Calculated properties

crystal	system	method	remark	result
cubic diamond (C)	gold at a substitutional site, q = 0, S = 3/2, approximately Td symmetry	DD-PBE0 on HSE06 geometries	-	summed spin population Σρ(Au) 0.64 electrons; summed spin population Σρ(C) 2.36 electrons
c-Si	iron interstitial defect paired with gold at a substitutional site, charge state -1, S = 2, approximately Cs symmetry	DD-PBE0 on HSE06 geometries	the ground state is unsure	summed spin population Σρ(Au) 0.15 electrons; summed spin population Σρ(Fe) 2.64 electrons; summed spin population Σρ(Si) 1.22 electrons